| Compound | Space group | Method | ⟨q$_{Bader}$⟩(Ca) [e] | ⟨q$_{Bader}$⟩(Ag) [e] | ⟨q$_{Bader}$⟩(Ge) [e] |
|---|---|---|---|---|---|
| Ag$_{3}$CaGe$_{2}$ | Immm | r²SCAN | 1.39 | -0.22 | -0.37 |